First-principles data

formula	space group	case	functional	remark	computed bandgap [eV]	observed
scandium gallium nitride ScGa<sub>3</sub>N<sub>4</sub>	#215	same cell size and shape as ScAl<sub>3</sub>N<sub>4</sub>	HSE06 hybrid DFT	-	4.09	-
Y<sub>2</sub>NiZn intermetallic	#11	-	HSE06 hybrid DFT	-	0.00	-
SiSn	P3m1	-	B3LYP	doubtful: the k-mesh, or the interpolation on it, may be too coarse	1.43	-
CdZn<sub>2</sub>STe<sub>2</sub>	#21	(001) biaxial strain, ε = +1%	r2SCAN meta-GGA	-	0.30	-
Cu8Ga	I4/mmm	-	r²SCAN+rVV10	-	0.00	-
zirconium selenide ZrSe<sub>3</sub>	#11	(001) biaxial strain, ε = +2%	GFN1-xTB (tight binding)	-	0.27	unstrained ZrSe3 (ZrSe3 type, P21/m): optical gap = 1.25 eV
Cd5ZnSSe5	P3m1	-	HSE06 hybrid DFT	-	1.56	-
strontium calcium iron nitride SrCaFeN<sub>2</sub>	#12	-2.25% strain applied along the [100] axis	MS2	-	1.01	-
calcium platinum rhodium silicide Ca<sub>2</sub>PtRhSi<sub>2</sub>	#11	-	DFT (PBEsol)	-	0.00	-
MnAl intermetallic	#221	uniaxial strain ∥ [111]: +1.5%, transverse dimensions constant	r2SCAN meta-GGA	-	0.00	-
AlB<sub>5</sub>N<sub>6</sub>	#156	(10-10) biaxial strain, ε = -2.4%	GW (G0W0@PBE)	-	4.94	-
Mn<sub>3</sub>SiTe<sub>4</sub>	#121	-	PBEsol+DMFT	not the ground state	0.00	-